According to transition-state theory on rev-vdW-DF2//r2SCAN+rVV10, the reaction O-H* + Hf(MeCp)2Me(OMe) → O-Hf(MeCp)2(OMe)* + CH4 (Hf(MeCp)2Me(OMe) = methoxo(methyl)bis(methylcyclopentadienyl)hafnium) on beta-Si₃N₄ (0001) with 6.0 OH and 6.0 NH groups per nm² (A = 1.50 nm², P = 10 Pa) (remark: not checked against measurements; the slab has a lower form; with estimated vibrations) has a Arrhenius activation energy of desorption of the gaseous product (250 °C) of 0.13 eV and a log10 of the rate constant of desorption of the gaseous product in s⁻¹ (250 °C) of 11.3. At the transition-state theory on optB88-vdW//r2SCAN+rVV10 level, the reaction [C4H9O3P]H* + HfCl4 → [C4H9O3P]HfCl3* + HCl at a full inhibitor layer of butylphosphonic acid (bound by BuPO3H2 + OH* → PC4H10O3* + H2O; 3.4 per nm²) on a-SiO₂ with a surface OH coverage of 4.1 per nm² (A = 1.45 nm², P = 10 Pa) (remark: not checked against measurements; a chelated product may be lower; one patch of a glass that a learned potential made; the separated products may be too high; the slab has a lower form; with estimated vibrations) shows a Arrhenius activation energy of desorption of the gaseous product (250 °C) of 0.39 eV and a log10 of the rate constant of desorption of the gaseous product in s⁻¹ (250 °C) of 11.5. According to transition-state theory on rev-vdW-DF2//r2SCAN+rVV10, the reaction O-H* + AlMe3 → O-AlMe2* + CH4 (AlMe3 = trimethylaluminium) on a-Al₂O₃ with a surface OH coverage of 7.2 per nm² (A = 1.11 nm², P = 10 Pa) (remark: not checked against measurements; one patch of a glass that a learned potential made; the slab has a lower form) has a Arrhenius activation energy of desorption of the gaseous product (250 °C) of 0.08 eV and a log10 of the rate constant of desorption of the gaseous product in s⁻¹ (250 °C) of 12.3. According to transition-state theory on HSE06-D3(BJ)//r2SCAN+rVV10, the reaction O-H* + SiPh(OMe)3 → O-SiPh(OMe)2* + MeOH (SiPh(OMe)3 = trimethoxy(phenyl)silane) on a-HfO₂ with a surface OH coverage of 6.7 per nm² (A = 1.19 nm², P = 10 Pa) (remark: not checked against measurements; one patch of a glass that a learned potential made) has a Arrhenius activation energy of desorption of the gaseous product (250 °C) of 0.51 eV and a log10 of the rate constant of desorption of the gaseous product in s⁻¹ (250 °C) of 11.5.